DFT results

Calculations on Al solute atom at an Cu lattice site, coherent TB on (111), in cubic Cu (Fm3̄m) with r²SCAN (remark: this method missed its lab check) yield a Δγ per 1% of sites (dilute random solution estimate) of -2.6 mJ/m².